Calculated properties

[mTASK] HfO4Zr (P21/m, no. 11): calculated band gap = 6.10 eV
[HISS] AsGa2In3P4 (R3m, no. 160): calculated band gap = 1.26 eV
[r2SCAN] Ag2BaSi2 (I4/mmm, no. 139), (110) plane strained biaxially by -1%: calculated band gap = 0.00 eV
[vdW-DF2] Ge2Pb5Si4Sn (Cm, no. 8): calculated band gap = 0.00 eV
[HSE06] Ga4La (I4/mmm, no. 139): calculated band gap = 0.00 eV
[HSE06] Cd3Mg2S3Se2 (R3m, no. 160), (0001) plane strained biaxially by +3%: calculated band gap = 1.96 eV
[r²SCAN+rVV10] As2Ga4PSb (Amm2, no. 38): calculated band gap = 0.21 eV
[HSE06] NTi2 (R-3m, no. 166), at 8 gigapascals: calculated band gap = 0.00 eV